HISS gives TaW2Mo [Immm] (at 8 GPa) a lowest zone-center optical phonon frequency (negative if imaginary) of 167.0 cm^-1.
DFT-PBEsol gives Ag₂CdGeSe₂Te₂ [C2, no. 5] (remark: without LO-TO splitting) a top zone-centre optical mode of 248 cm^-1.
rVV10 gives stannous bromide [C2/m, no. 12] (on the lattice of SnCl2) (remark: without LO-TO splitting) a top zone-centre optical mode of 168 cm^-1.
DFT (r2SCAN) predicts that Cs₂RbWO₃F₃ [R3, no. 146] has a polycrystalline shear modulus in the Voigt-Reuss-Hill approximation of 16.67 GPa, a Hill-averaged Young's modulus of 43.41 GPa, an elastic modulus C11 of 58.19 GPa, an elastic modulus C12 of 23.44 GPa, an elastic modulus C13 of 28.26 GPa and an elastic modulus C33 of 52.41 GPa.
DFT (LDA) gives Ti₅Mo₄Al [P4/mmm, no. 123] (remark: doubtful: it includes the strain energy of another functional's geometry) a formation enthalpy of -0.2 eV atom⁻¹.
DFT-PBEsol predicts that HfMnRu₂ [P4/mmm, no. 123] has a lowest zone-center optical phonon frequency (negative if imaginary) of 120.1 cm^-1.
DFT-PBEsol gives MgSiPAs [I2₁2₁2₁, no. 24] (remark: without LO-TO splitting) a top zone-centre optical mode of 464 cm^-1.
r²SCAN+SOC predicts that CaLa₂Ga₃ [P4/mmm, no. 123] has a V/N of 26 A^3/atom.
optB88-vdW+U+SOC predicts that Nd₂AuZnSi₂ [P6̄m2, no. 187] (at 2 GPa) has an electronic density of states near the Fermi level (within about 0.2 eV) of 0.664 states/eV per atom, a max. atomic spin moment m_s of 2.900 Bohr magnetons and a max. abs. orbital moment on a single atom of 1.407 Bohr magnetons.
DFT-PBEsol predicts that Cd₂SnGeN₄ [I4̄, no. 82] has an incompressibility of 143 GPa.
DFT (LDA) predicts that Co₂Sn₃ [P3̄m1, no. 164] has an elastic modulus C33 of 209.6 GPa, an elastic modulus C44 of 60.81 GPa, a Poisson's ratio (Hill) of 0.349, a polycrystalline P-wave velocity of 4.382 km/s, a shear sound speed (polycrystalline) of 2.110 km/s and a Debye temperature from elastic wave velocities of 275.3 K.
hybrid DFT (HSE06) predicts that In₃SbS₃ [Cm, no. 8] has a calculated energy band gap of 0.6 eV.
AFQMC predicts that ZnGaAlS₄ [I4̄, no. 82] has an E_coh of 3.936 eV atom⁻¹.
PET-OMAD-S (machine-learned potential) predicts that Y2HfP3 [P-3m1] has a polycrystalline shear modulus in the Voigt-Reuss-Hill approximation of 68.17 GPa, a Hill-averaged Young's modulus of 167.9 GPa, an elastic modulus C11 of 190.1 GPa, an elastic modulus C12 of 49.09 GPa, an elastic modulus C13 of 72.64 GPa and an elastic modulus C33 of 169.6 GPa.
DFT-PBEsol gives La₂GaCoO₆ [R3̄, no. 148] (remark: without LO-TO splitting) a top zone-centre optical mode of 705 cm^-1.
DFT (r2SCAN) gives W₂Ge [P3̄m1, no. 164] a formation enthalpy of 0.4 eV atom⁻¹.
r²SCAN+rVV10 predicts that AgCu₈ [I4/mmm, no. 139] has a calculated energy band gap of 0.0 eV.
DFT-PBEsol gives SnSi₇ [P4̄m2, no. 115] (+0.5% biaxial strain in the (001) plane) a calculated smallest valence-to-conduction band gap at the same k-point of 0.241 eV.
CHGNet 0.3.0 (machine-learned potential) gives cobalt distannide [I4/mcm, no. 140] a lowest zone-center optical phonon frequency (negative if imaginary) of 14.05 cm^-1.
BEEF-vdW predicts that CaLi [Pm3̄m, no. 221] (remark: without LO-TO splitting) has a top zone-centre optical mode of 201 cm^-1.
hybrid DFT (HSE06) gives Ta₂W₂Re [I4mm, no. 107] (remark: without LO-TO splitting) a top zone-centre optical mode of 220 cm^-1.
AM05 predicts that CuAl [P4/mmm] (remark: without LO-TO splitting) has a top zone-centre optical mode of 269 cm^-1.
r²SCAN+D3(BJ) predicts that Sc₂OS₂ [Cmc2₁, no. 36] (remark: without LO-TO splitting) has a top zone-centre optical mode of 495 cm^-1.
DFT (r2SCAN) predicts that HfCuP [P6̄m2, no. 187] has a V/N of 15 A^3/atom.